Simulation summary

GW (G0W0@PBE) predicts that antifluorite Li₂S (#225) has a calculated lowest direct bandgap of 6.158 eV.